[transition-state theory on r²SCAN+rVV10] bare Ru(0001), reaction Hf(NMe2)4 → C8H23HfN4* + H* (by C-H scission; Hf(NMe2)4 = tetrakis(dimethylamido)hafnium) at a full inhibitor layer of 1-hexene (bound by BuCHCH2 → C6H11* + ½ H2; 4.4 per nm²), 1.57 nm² cell, gas at 10 Pa (remark: not checked against measurements; assumes that the H is carried off; the inhibitors move aside, over an unknown barrier; with estimated vibrations): log10 of the net rate per site in s⁻¹ at 150 °C, ignoring competing reactions = -25.3, log10 of the net rate per site in s⁻¹ at 250 °C, ignoring competing reactions = -21.8, log10 of the net rate per site in s⁻¹ at 350 °C, ignoring competing reactions = -19.3
[transition-state theory on rev-vdW-DF2//r²SCAN+rVV10] amorphous Si3N4 with 4.3 NH2 and 4.3 NH per nm², tris(methylcyclopentadienyl)yttrium adsorbed, 1.16 nm² cell, gas at 10 Pa (remark: not checked against measurements; one patch of a glass that a learned potential made; the reference surface relaxed to a lower form; the slab has a lower form): log10 θeq of the intact molecule at 250 °C, neglecting reactions = -3.6
[transition-state theory on rev-vdW-DF2//r²SCAN+rVV10] a-HfO₂ (6.7 OH/nm²), reaction O-H* + SiH3Cl → O-SiH3* + HCl, 1.19 nm² cell, gas at 10 Pa (remark: this method missed its lab check on sticking probabilities; a lower path may exist; one patch of a glass that a learned potential made; other bonds change too): log10 of the net rate per site in s⁻¹ at 150 °C, ignoring competing reactions = -4.7, log10 of the net rate per site in s⁻¹ at 250 °C, ignoring competing reactions = -3.8, log10 of the net rate per site in s⁻¹ at 350 °C, ignoring competing reactions = -3.1, log10 of the net rate per site in s⁻¹ at 450 °C, ignoring competing reactions = -2.6
[r²SCAN+rVV10] bare TiN(100), reaction [C6H6N]* + Ru(acac)2(CO)2 → [C6H6N]Ru(acac)2(CO)* + CO (Ru(acac)2(CO)2 = bis(acetylacetonato)dicarbonylruthenium) at a full inhibitor layer of aniline (bound by aniline → C6H6N* + ½ H2; 4.5 per nm²), less one molecule per cell,, 1.78 nm² cell: transition-state Bader charge of the reacting N atom = -1.25 e, transition-state Bader charge of the reacting Ru atom = 1.41 e, transition-state Bader charge of the reacting C atom = 1.14 e
[optB88-vdW//r²SCAN+rVV10] Co(0001) (clean surface), MoCl5 adsorbed on a full inhibitor layer of trimethoxy(propyl)silane (bound by Si(nPr)(OMe)3 → SiC6H15O3* + ½ H2; 1.4 per nm²), less one molecule per cell,, 1.47 nm² cell (remark: not checked against measurements; its electronic state is in doubt): adsorption energy for molecular (undissociated) adsorption, negative if favorable = -4.27 eV
[rev-vdW-DF2//r²SCAN+rVV10] bare (001) surface of tetragonal β-Mo₂N-type W₂N, inhibitor layer of (dimethylamino)trimethylsilane (bound by SiMe3(NMe2) → SiC5H14N* + ½ H2), 1.46 nm² cell (remark: r2SCAN+rVV10 missed its lab check on layers' densities and losses; its electronic state is in doubt; the slab has a lower form): saturated surface coverage, with filling stopped when sites run out or the energy gain per further molecule is more than 1.3 eV below that of the first = 2.0 molecules per nm²
[optB88-vdW//r²SCAN+rVV10] hydroxylated (0001) surface of wurtzite ZnO with 5.6 bridging OH groups per nm², tetrakis(dimethylamido)hafnium adsorbed on a full inhibitor layer of butanethiol (bound by BuSH + OH* → C4H9S* + H2O; 5.5 per nm²), less one molecule per cell,, 1.44 nm² cell (remark: not checked against measurements; the polar slab has an unscreened field): adsorption energy for molecular (undissociated) adsorption, negative if favorable = -0.80 eV
[transition-state theory on r²SCAN+rVV10] bare W(110), tetraisopropoxohafnium adsorbed on a full inhibitor layer of aniline (bound by aniline → C6H6N* + ½ H2; 2.7 per nm²), 1.48 nm² cell, gas at 10 Pa (remark: not checked against measurements; with estimated vibrations): log10 θeq of the intact molecule at 250 °C, neglecting reactions = -3.6
[rev-vdW-DF2//r²SCAN+rVV10] Cu(111) (clean surface), reaction Cu(hfac)2 → Cu(hfac)* + hfac* (Cu(hfac)2 = bis(hexafluoroacetylacetonato)copper) at a full inhibitor layer of aniline (bound by aniline → C6H6N* + ½ H2; 5.4 per nm²), less one molecule per cell,, 1.48 nm² cell (remark: not checked against measurements; a lower path may exist; crowded by its periodic images; from a constrained structure, not a true saddle; other bonds change too): energy barrier with respect to the adsorbed state = 5.46 eV
[transition-state theory on optB88-vdW//r²SCAN+rVV10] OH-terminated a-WO₃ (4.1 OH/nm²) as a model for tungsten native oxide, reaction [C2H3O2]* + MoCl5 → Cl* + [C2H3O2]MoCl4 at a full inhibitor layer of acetic acid (bound by AcOH + OH* → C2H3O2* + H2O; 3.4 per nm²), less one molecule per cell,, 1.46 nm² cell, gas at 10 Pa (remark: not checked against measurements; from a constrained structure, not a true saddle; one patch of a glass that a learned potential made; with estimated vibrations): log10 of the net rate per site in s⁻¹ at 250 °C, ignoring competing reactions = -2.1, log10 of the net rate per site in s⁻¹ at 400 °C, ignoring competing reactions = -1.8, log10 of the net rate per site in s⁻¹ at 550 °C, ignoring competing reactions = -1.5
[r²SCAN+rVV10] non-crystalline RuO₂ skin on Ru(0001) carrying 3.8 OH groups per nm² (native oxide of ruthenium, modelled), reaction AlMe2(OiPr) → AlMe(OiPr)* + Me* (AlMe2(OiPr) = isopropoxodimethylaluminium), 1.57 nm² cell (remark: this method missed its lab check on barriers; a higher saddle may lie on the way; a lower, reacted state exists; a structure isn't fully relaxed; one patch of a glass that a learned potential made; the adsorbed molecule has a nearly broken bond; the reference surface relaxed to a lower form): energy barrier with respect to the adsorbed state = 0.13 eV
[optB88-vdW//r²SCAN+rVV10] a-Al₂O₃ surface covered with fluorine at 7.2 atoms/nm², reaction Ru(EtCp)2 → Ru(EtCp)* + EtCp* (Ru(EtCp)2 = bis(ethylcyclopentadienyl)ruthenium), 1.11 nm² cell (remark: not checked against measurements; one patch of a glass that a learned potential made; the slab has a lower form): final-state energy with products adsorbed, relative to reactants at infinite separation = 1.55 eV